Within PET-OMat-S (machine-learned potential), Ti incorporated on the Pt sublattice (Ti_Pt) (site 2 of 2) in FePt3 (space group P4/mmm) (1 in 24) is found to have a substitution energy of -2.07 eV.

Bi substituting for Ge in Cu2GeTe3 (space group Cc) (1 in 6) was studied in r2SCAN+SOC (remark: doubtful: it includes the strain energy of another functional's geometry), where its substitution energy equals 0.50 eV.

Sc incorporated on the Zr sublattice (Sc_Zr) (site 1 of 2) in ZrCuGa (space group P-6m2) (1 in 12) was studied in BEEF-vdW, where its substitution energy equals -0.12 eV.

Within r2SCAN+SOC, Sn incorporated on the Al sublattice (Sn_Al) in Sc3InAl2N6 (space group Pmmm) (1 in 8) (remark: doubtful: it includes the strain energy of another functional's geometry) is found to have a substitution energy of 3.86 eV.

F substituting for N in MoN (space group Pm-3m) (1 in 12) was studied in r2SCAN+rVV10, where its substitution energy equals -2.42 eV.

I incorporated on the Te sublattice (I_Te) (2-fold site) in Al5Sb3Te3 (space group Pm) (1 in 9) was studied in r2SCAN, where its substitution energy equals 0.69 eV.

Within PET-OMAD-S (machine-learned potential), Hf incorporated on the Mo sublattice (Hf_Mo) in TiTaMoRu (space group F-43m) (1 in 8) is found to have a substitution energy of 0.99 eV.

S incorporated on the F sublattice (S_F) (site 2 of 3) in Ba2F5 (space group Ibam) (1 in 20) was studied in r2SCAN+SOC, where its substitution energy equals -2.78 eV.